Calculated properties

Nb2Te3 (space group C2/m), (100) facet, 6.2 Å thick | PBEsol | mean nearest-neighbor separation: 2.761 Å | slab thickness between the outermost nuclei: 3.982 Å | minimum interatomic distance: 2.730 Å
Ag2HgSiS3Te (space group Cm), (010) surface, 11.9 Å film | HSE06 | mean nearest-neighbor separation: 2.326 Å | slab thickness between the outermost nuclei: 11.63 Å | minimum interatomic distance: 2.059 Å